{"formula": "Sr4BiTe3 (strontium bismuth telluride)", "sg": "Pm-3m", "case": "S incorporated on the Te sublattice (S_Te), 1 in 12", "xc": "r2SCAN", "ΔE_sub [eV]": -0.4}